{"formula": "S-decorated O vacancy near the interface of amorphous La₂O₃ on amorphous SiO₂", "case": "in the amorphous La₂O₃, 1.8 Å away from interface 1", "xc": "hybrid DFT (HSE06)", "remark": "one site in one model; shallow levels aren't counted; the passivant doesn't stay bonded at the defect; the defect moves or rebonds away from this site; includes a wider rearrangement of the stack; a more oxidized form may be more stable; its depth differs with its charge", "q(EF = E_VBM), a-La₂O₃ [e]": 6, "charge state of lowest formation energy at the conduction band minimum of amorphous La₂O₃ [e]": 0.00}